A Ge(Si)-V(O) pair in quartz (O2Si) [No. 154] (total magnetization (μB): 1 for q = -1, 0 for q = -2) was studied in HISS (remark: the same atoms are lower as another defect; such values missed their lab check), where its 0 K emission peak width (FWHM) for capture of a VBM hole by the -2 charge state equals 0.60 eV.